Computed values

the reactant complex of the gas-phase ligand exchange ScBr3 + SiH2Cl2 → ScBr2Cl + SiH2BrCl, singlet; ωB97X-D3(BJ); Si–Br distance (bond formed in the reaction): 3.43 Å; Mayer bond index of the Si-Br bond that the reaction creates: 0.07
amorphous In-Ga-Zn oxide (In:Ga:Zn = 5:1:6), In atom (with a share of the trapped electrons; neighbours O at 2.07, 2.13, 2.18 and 2.28 Å; nearest metal Ga at 2.70 Å; 1.83 Å from the defect) at an O vacancy (charge 0; the missing O was bonded to 2 In, 1 Ga and 1 Zn; nearest metals Ga at 1.6 Å, In at 1.8 Å, Zn at 2.3 Å, In at 2.7 Å and In at 3.5 Å); r2SCAN ΔSCF (remark: not checked against measurements; a learned potential made the glass); indium 3d core-level binding energy minus its mean value in the film without defects: -0.32 eV
amorphous InGaZnO4 with a low mass density of 5.24 g cm⁻³, 17 O atoms (those within 4 Å of the defect) at an O vacancy holding one H (charge -1; as H on metal; the missing O was bonded to 2 In and 2 Zn; nearest metals In at 1.7 Å, Zn at 1.8 Å, In at 2.1 Å, Zn at 2.3 Å and Ga at 3.4 Å); r2SCAN meta-GGA (remark: not checked against measurements; a learned potential made the glass; it may ionize in a larger cell; metals trap two of the electrons, and in HSE06 such forms are almost never as stable as charge +1; without the cell's charged background, about 0.2 eV higher per unit of positive charge); mean initial-state chemical shift in O 1s binding energy with respect to the same sites in the defect-free host: -0.14 eV
wurtzite Al0.75Sc0.25N containing 16.7 at.% yttrium relative to total cations, (0001) film, equibiaxial strain +3%, one SQS realization, cell contents Al28Sc12Y8N48; r2SCAN+rVV10; crystal density: 3.704 g/cm^3; effective polar-mode frequency perpendicular to the c-axis: 528 cm⁻¹; effective frequency of polar phonons polarised along c: 401 cm⁻¹
the aqueous reaction Si(NH2)3(N(SiH3)2) + H2SO4 → Si(NH2)3(OS(O)2(OH)) + SiH3(NHSiH3), undissociated molecules at 1 mol/L in pure water, no explicit solvent; r2SCAN-D4/SMD//B3LYP-D4 (remark: checked against only a few measurements); G(products) − G(reactants) at 25 °C: -122.5 kJ/mol
C (Fd-3m), La on C's site, charge -1, no free-carrier scattering, 1e20 defects/cm³; PBEsol (partly with r2SCAN force constants) + T-matrix and Boltzmann transport (remark: the same calculation in r2SCAN missed its lab check on dopants that give free carriers; from a small supercell, whose images affect the defect strongly); avg. phonon-defect relaxation rate 1/τ_def (f = 4 THz): 1700 ns⁻¹; avg. phonon-defect relaxation rate 1/τ_def (f = 6 THz): 49 ns⁻¹; avg. phonon-defect relaxation rate 1/τ_def (f = 8 THz): 41 ns⁻¹; avg. phonon-defect relaxation rate 1/τ_def (f = 12 THz): 76 ns⁻¹; avg. phonon-defect relaxation rate 1/τ_def (f = 16 THz): 150 ns⁻¹; avg. phonon-defect relaxation rate 1/τ_def (f = 24 THz): 160 ns⁻¹
bare Ru(0001) surface versus a methylated amorphous SiO2 surface used to model SiOCH, with 2.8 Si-CH3 and 1.4 OH per nm², initial uptake of tricarbonyl(trimethylenemethane)ruthenium after the inhibitor trimethylamine (100 Pa; a layer with a one-molecule gap in each cell wherever it stays), gas-phase precursor at a pressure of 10 Pa; transition-state theory on optB88-vdW//r2SCAN+rVV10 (no better than guessing on published processes) (remark: r2SCAN+rVV10 missed its lab check on sticking probabilities; first steps on ideal surfaces, not a film's selectivity; one patch of a glass that a learned potential made; the slab may have a lower form; this approach missed its lab check on selectivity; uptake on Ru(0001) is rough; uptake on SiOCH may be too low); log10 of the relative uptake rate on Ru(0001) versus SiOCH at 150 °C: 8.2
hydroxylated (-111) surface of monoclinic HfO2 with 2.3 terminal OH/nm² and 2.3 bridging OH/nm², band of the skeletal bend at Hf bonded to F and six O (mixed with the W-O stretch of O bonded to three Hf and W; the highest in wavenumber of 4 such; one mode per cell) at the reacting site after the step O-H* + WF6 → O-WF5* + HF, simulation cell of 1.3 nm²; r2SCAN+rVV10 (remark: the product may have lower forms); share of the assigned vibration in the band: 44 %
Cu2O(100) with 5.6 bridging OH per nm² (a model of copper's native oxide), reaction O-H* + Hf(NMe2)4 → O-Hf(NMe2)3* + HNMe2 (Hf(NMe2)4 = tetrakis(dimethylamido)hafnium) at a full inhibitor layer of bis(dimethylamino)dimethylsilane (bound by SiMe2(NMe2)2 + H* → SiC4H12N* + C2H7N; 1.4 per nm²), less one molecule per cell,, 1.43 nm² cell; r2SCAN+rVV10 (remark: not checked against measurements); energy change of reaction from isolated reactants to adsorbed products: -2.45 eV
beta-Si3N4 (P63/m), Ti-for-Si substitution, charge -2, spin 1, about Cs symmetry, nucleus: Si with 4 N at 1.64 to 1.74 Å, 3.17 Å from the atom with the most spin; HSE06 hybrid DFT; spin density integrated over the atom's Voronoi cell: 0.009 electrons; s-projected spin magnetization within the atom's PAW sphere: 0.002 electrons; Np↑ − Np↓ in the atom's PAW sphere: 0.004 electrons; atomic d spin population ρd (PAW sphere): 0.002 electrons
amorphous multicomponent oxide with In, Ga and Zn cations in a mole ratio of 1:1:4, In atom (with a share of the trapped electrons; neighbours O at 2.10, 2.18, 2.23 and 2.26 Å; nearest metal In at 2.79 Å; 2.48 Å from the defect) at interstitial H (charge -1; as a hydroxyl; nearest metals In at 2.5 Å, Zn at 2.7 Å, Zn at 2.7 Å, Zn at 2.7 Å and Zn at 2.7 Å); r2SCAN meta-GGA (remark: such values missed their lab check, which had only other elements; a learned potential made the glass; metals trap two of the electrons, and in HSE06 such forms are almost never as stable as charge +1; includes a lasting rearrangement of the glass); ¹¹⁵In NQCC (C_Q): 165 MHz; EFG asymmetry parameter η: 0.65
wurtzite GaN (P63mc), Be-for-Ga substitution, N↑ − N↓ equivalent to 1 μB at q = 0 and 0 μB at q = -1; r2SCAN meta-GGA (remark: one charge would lose its carrier to a band; this level is far from its measurements; from an extrapolated curve; such barriers missed their lab check, and real ones can be far lower); classical barrier for hole capture at charge state -1 (configuration-coordinate diagram): 0.17 eV